First-principles data

compound, system, theory, remark, result
a free-standing (100) film of 8 cation layers cut from antipolar orthorhombic (Pbca) Hf0.5Zr0.5O2, "indexed on a 10.0 × 5.2 × 5.1 Å cell, Hf and Zr in alternate planes, bare", PBEsol on r²SCAN+rVV10 geometries, not checked against measurements, surface energy (mean of both faces) 1.83 J/m2; energy relative to the bulk monoclinic (P21/c) phase 419.3 meV per cation; energy of the crystal that it was cut from relative to the bulk monoclinic (P21/c) phase 40.9 meV per cation; magnitude of the difference between its faces' vacuum levels 0.00 eV
Pca2_1 ZrO2 (110) slab in vacuum (16 cation layers), "polar c axis, bare surfaces", r²SCAN on r²SCAN+rVV10 geometries, not checked against measurements, surface energy (mean of both faces) 1.66 J/m2; energy relative to the bulk monoclinic (P21/c) phase 290.0 meV per cation; energy of the crystal that it was cut from relative to the bulk monoclinic (P21/c) phase 50.0 meV per cation; magnitude of the difference between its faces' vacuum levels 0.01 eV
"freestanding HfO2 membrane with (110) faces and 8 cation layers, derived from the monoclinic P21/c polymorph", 1 O replaced by NH on each surface per 38 Å² cell, one-shot HSE06 on r²SCAN+rVV10 orbitals and geometries, not checked against measurements, "surface energy (mean of both faces, relative to the crystal and free NH3 and H2O at 0 K) 1.98 J/m2; energy relative to the bulk monoclinic (P21/c) phase and free NH3 and H2O at 0 K 584.7 meV per cation; energy change from the bare film (per O replaced by NH, taking up NH3 and giving off H2O, negative if favorable) 1.095 eV"